First-principles data

compound; functional; remark; additional surface stress [N/m]
⅓ CF3 + ⅓ H + ⅓ N on diamond (111) at −2.5% strain; LDA; counted from the hydrogen-terminated face; 2.55